DFT results

## MoOI$_3$* → MoI$_3$* + O* on Mo(110)
optB88-vdW//rev-vdW-DF2 results
remark: the same calculation in rev-vdW-DF2 missed its lab check; further bonds break past the saddle
activation barrier from the adsorbed reactant: 0.07 eV

## scission of surface-bound Ru(C$_2$H$_5$)(CO) into surface-bound Ru(C$_2$H$_5$) and CO on Ru(0001)
optB88-vdW//rev-vdW-DF2 results
remark: the same calculation in rev-vdW-DF2 missed its lab check
activation barrier from the adsorbed reactant: 0.26 eV

## the reaction NHN* → NH* + N* on Rh(211)
RPBE//rev-vdW-DF2 results
activation barrier from the adsorbed reactant: 0.46 eV